Computed values

O at the Σ5 symmetric tilt grain boundary with [001] tilt axis and (210) GB plane in bcc Mo, one segregated atom for every 0.89 nm² of boundary / RPBE (remark: the same calculation in r2SCAN missed its lab check) / minimum segregation energy over all sites, relative to an interstitial site in bulk Mo (negative if bound): -2.42 eV
O at the Mo(110)/TaN(0001) coincidence interface with Ta-terminated WC-type TaN, one solute per 1.05 nm² of interface, lattice-matched at 15:14 surface cells with a 0.4° twist, mismatch strain of 1.4% and -0.7% taken up by TaN / r²SCAN (remark: not checked against measurements; an idealized interface, with no sites tried inside the TaN) / minimum segregation energy over all sites, relative to an interstitial site in bulk Mo (negative if bound): -2.62 eV